First-principles data

Ba₃IrMn₂O₉ [R3m, #160], -1.5% biaxial strain in the (0001) plane by GGA-PBEsol => out-of-plane strain normal to (0001) 0.795 %
Nb2AsP [Imm2], -1.5% biaxial strain in the (001) plane by LDA => density of states within about 0.2 eV of the Fermi energy 0.182 states/eV per atom, ΔE vs. the undeformed cell 8.733 meV atom⁻¹, mean in-plane stress σ∥ (positive = tensile) -5.633 GPa
ordered W₀.₅Mo₀.₅S₂, nanosheet by HSE06 => ionization potential 6.34 eV
ordered Ta₀.₅Nb₀.₅C [P6̄, #174], -0.8% biaxial strain in the (0001) plane by GGA-PBEsol => out-of-plane strain normal to (0001) 0.587 %
SrAl₂HfO₆ [I4̄2m, #121] by GGA-PBEsol => cell volume per atom 10.1 Å³ per atom
HfGeN2 [P4/mmm] by GGA-PBEsol => elastic Debye temperature θD 425.0 K
Mg3Pt3As4 [P-43m] by PW91 => density of states within about 0.2 eV of the Fermi energy 0.524 states/eV per atom
ordered W₀.₅Mo₀.₅SSe [Cm, #8] by PET-MAD-S 1.6+D3(BJ) (machine-learned potential) => cell volume per atom 19.2 Å³ per atom
HfTiCSi [Pmn21], +1.2% biaxial strain in the (001) plane by PET-OMAD-S (machine-learned potential) => ΔE vs. the undeformed cell 4.829 meV atom⁻¹, mean in-plane stress σ∥ (positive = tensile) 4.791 GPa
ordered Cd₀.₅Zn₀.₅S₀.₅Se₀.₅ [P3m1, #156], +0.75% biaxial strain in the (0001) plane by Stillinger-Weber (force field) => ΔE vs. the undeformed cell 1.139 meV atom⁻¹, mean in-plane stress σ∥ (positive = tensile) 1.029 GPa
TiTaRu₂ [P4/mmm, #123] by GGA-PBEsol => B0 251 GPa
IrRhAl₂ [P4/mmm, #123], -1% biaxial strain in the (001) plane by GGA-PBEsol (remark: without LO-TO splitting) => ω_max(Γ) 432 1/cm